Simulation summary

Q: What does r2SCAN+D3(BJ) give for a neutral missing O atom (V_O) in ThOHCl [R-3m, No. 166] (vs. pure elements, 32 atoms/cell)?
A: The formation energy is 6.48 eV.

Q: What does MACE-MPA-0 (machine-learned potential) give for Zn6NiIrBa2(11-20) [R-3m, No. 166] (13.2 Å thick layer)?
A: The surface energy is 0.84 J m-2.

Q: What does HSEsol give for CdCaC4N4S4 [C2, No. 5]?
A: The calculated energy gap is 4.03 eV.

Q: What does rev-vdW-DF2 give for a neutral In vacancy in Ba9In4N [P-1] (28-atom cell, from the pure elements) (remark: doubtful: it includes the strain energy of another functional's geometry)?
A: The formation energy is 1.25 eV.

Q: What does r2SCAN+rVV10 give for Pd2Pt3Co5 [P4/mmm, No. 123]?
A: The density of states within about 0.4 eV of the Fermi energy is 0.843 states/eV per atom, the spin polarisation of the electronic states near the Fermi level is -66.48 % and the maximum spin magnetic moment on a single atom is 2.164 Bohr magnetons.

Q: What does BEEF-vdW give for a substitutional Ni impurity at the Cr site (Ni_Cr) (site 2 of 2) in MoWCr2C4 [Pmm2, No. 25] (1 out of 8)?
A: The density of states within about 0.4 eV of the Fermi energy is 0.373 states/eV per atom.

Task: estimate the hybrid DFT (HSE06) result for SnPd2Ca(10-10) [P63/mmc, No. 194] (7.9 Å thick layer).
Answer: calculated energy gap 0.00 eV

Q: What does hybrid DFT (HSE06) give for In substituting for Hg in BeHgS2 [P-4m2] (1 in 8) (remark: doubtful: it includes the strain energy of another functional's geometry)?
A: The substitution energy is 0.65 eV.

Q: What does optB88-vdW give for Ir substituting for Ni in FePt2Ni [P4/mmm] (1 in 8)?
A: The density of states within about 0.4 eV of the Fermi energy is 1.060 states/eV per atom, the spin polarisation of the electronic states near the Fermi level is -46.52 %, the M_tot per cell is 36.03 Bohr magnetons and the maximum spin magnetic moment on a single atom is 3.065 Bohr magnetons.

Task: estimate the SG4 result for a neutral missing Nb atom (V_Nb) (14-fold site) in Mo2Nb3 [I4/mmm, No. 139] (supercell of 25 atoms).
Answer: density of states within about 0.4 eV of the Fermi energy 0.878 states/eV per atom

Task: estimate the r2SCAN+D3(BJ) result for Al2GaN3(100) [I-4m2, No. 119] (7.8 Å thick layer).
Answer: valence band maximum below the vacuum level 5.66 eV

Task: estimate the DFT-PBEsol result for a neutral missing U atom (V_U) in MnUO4 [Imma, No. 74] (vs. pure elements, 24 atoms/cell).
Answer: formation energy 9.88 eV

Task: estimate the DFT-PBEsol result for Y3C(11-20) [R-3m, No. 166] (8.9 Å thick layer).
Answer: surface energy 1.28 J m-2

Q: What does rVV10 give for a sheet of NiV2F12 [P-1] (1 layer)?
A: The formation enthalpy is -2.62 eV/atom.

Task: estimate the hybrid DFT (HSE06) result for a neutral H interstitial in Ti3Zn2N [P4132] (24-atom cell).
Answer: density of states within about 0.4 eV of the Fermi energy 0.654 states/eV per atom

Task: estimate the DFT (r2SCAN) result for In3YMg2(100) [Cmmm, No. 65] (4.5 Å thick layer).
Answer: work function Φ 3.61 eV

Q: What does PET-OMat-S (machine-learned potential) give for an isolated sheet of Sn2VSe6 [R-3, No. 148] (1 ML) (remark: not the ground state; doubtful: it includes the strain energy of another functional's geometry)?
A: The formation enthalpy is -0.41 eV/atom.

Q: What does SCAN+rVV10 give for Cu4PtRh [P4/mmm, No. 123] (remark: doubtful: it includes the strain energy of another functional's geometry)?
A: The formation enthalpy is -0.03 eV/atom.

Q: What does DFT-PBEsol give for ZrTa5Al2C4 [P-3m1]?
A: The density of states within about 0.4 eV of the Fermi energy is 0.256 states/eV per atom.

Q: What does HISS give for CrMgRbBr6(11-20) [P312, No. 149] (10.0 Å thick layer)?
A: The magnetic moment per atom is 0.33 Bohr magnetons per atom.

Task: estimate the DFT-PBEsol result for ZnCaCl4 [I41/a, No. 88].
Answer: ε(0) 9.7

Task: estimate the DFT-PBEsol result for Mo3CP [Cmcm, No. 63].
Answer: density of states within about 0.4 eV of the Fermi energy 0.686 states/eV per atom and maximum zone-centre phonon frequency ω_max of the modelled cell 700.1 cm-1

Task: estimate the DFT (r2SCAN) result for MnTiO4(001) [P2/c, No. 13] (4.9 Å thick layer) (remark: not the ground state).
Answer: surface energy 1.31 J m-2

Task: estimate the r2SCAN+rVV10 result for a substitutional Pt impurity at the Mn site (Pt_Mn) in WMn2Ba3O9 [P-3m1, No. 164] (1 out of 4).
Answer: M_tot per cell 13 Bohr magnetons and maximum spin magnetic moment on a single atom 4.026 Bohr magnetons